Simulation summary

* CaPb2Br6, neutral Va_{Pb} in a sheet, supercell of 27 atoms: DFT (r2SCAN) electron affinity 6.63 eV